Simulation summary

* OH-terminated amorphous SiO2 (4.1 OH nm⁻²), tetrakis(dimethylamido)zirconium adsorbed on a full inhibitor layer of acetic acid (bound by AcOH + OH* → C2H3O2* + H2O; 3.4 per nm²), in-plane cell area 1.45 nm², pressure of the gas 10 Pa: transition-state theory on optB88-vdW//r2SCAN+rVV10 (remark: not checked against measurements; one patch of a glass that a learned potential made; the slab has a lower form; with estimated vibrations) log10 of the fractional coverage of physisorbed or chemisorbed intact molecules in equilibrium with the gas at 250 °C, not counting reactions -6.7
* AlN (aluminum nitride), complex formed by O on the N site and O on the N site, lowest formation energy configuration for each q: HSE06 (remark: not checked against measurements) Fermi level above E_V at which the stable charge state changes between 0 and -2, for a hydrostatic volume change of -1.5% 5.496 eV, Fermi level above E_V at which the stable charge state changes between 0 and -2, for a hydrostatic volume change of +1.5% 5.399 eV, Fermi level above E_V at which the stable charge state changes between 0 and -2, with -2% biaxial strain in the (001) plane 5.744 eV, Fermi level above E_V at which the stable charge state changes between 0 and -2, with +2% biaxial strain in the (001) plane 5.159 eV, thermodynamic transition level (0/-2) relative to the valence band maximum, uniaxial stress along [100] giving -1% strain, energetically preferred orientation 5.541 eV, thermodynamic transition level (0/-2) relative to the valence band maximum, uniaxial stress along [100] giving +1% strain, energetically preferred orientation 5.438 eV